Within r2SCAN+U, Na2V(SO4)F3 (No. 2) is found to have a nearest neighbours (S–O) of 1.46 Å, a nearest neighbours (V–F) of 1.90 Å and a nearest neighbours (Na–F) of 2.26 Å.

CB electrons in γ-lithium beryllium silicate was studied in r2SCAN + SOC, where its Seebeck coefficient at 900 K (doping 1e+18 per cm³) equals -566 μV/K, its Seebeck coefficient at 900 K (doping 1e+19 per cm³) equals -368 μV/K and its Seebeck coefficient at 900 K (doping 1e+20 per cm³) equals -182 μV/K.

Within r2SCAN+rVV10, Fr2AgCmCl6 (No. 225) is found to have a highest phonon frequency of 296 cm-1, a mean phonon frequency of 104 cm-1, a Debye temperature of the mean phonon frequency of 200 K, a widest phonon gap of 87 cm-1, a zero point energy of 19.4 meV/atom and an isochoric specific heat at 298 K of 0.238 J/(g K).

Within r2SCAN + SOC, Sr2GeTe2S2 (No. 11) (remark: The undoped crystal's own electrons and holes change the coefficient by 10 μV/K or more up to 10¹⁸ per cm³ at 600 K and up to 10¹⁹ at 900 K, and the second set's often at heavier doping and lower temperature too. Those values hang on the gap, and on giving electrons and holes the same relaxation time. r2SCAN usually makes a gap too narrow. HSE06 gives these bands a gap of 0.99 eV) is found to have a undoped Seebeck coefficient (third, 300 K) of 283 μV/K, a undoped Seebeck coefficient (third, 600 K) of 142 μV/K and a undoped Seebeck coefficient (third, 900 K) of 94 μV/K.